Simulation summary

Zr3Co2 (Immm) by r²SCAN => net magnetic moment μ 0.00 μB/atom
Rb2ScSi4O10F (P2_1/m, no. 11) by r2SCAN shifted to the HSE06 gap => n(0) 1.57, ε∞ 2.45, refractive index n (λ = 589 nm) 1.58, long-wavelength Δn 0.031, Δn(589 nm) 0.034, Abbe value 70